Formula	System	Method	Average nearest-neighbor distance ⟨dNN⟩ [Å]	Film thickness (nucleus to nucleus) [Å]	Smallest interatomic separation [Å]
B1 indium(III) nitride	(001) slab, 7.0 Å film	PBEsol	2.306	4.620	2.302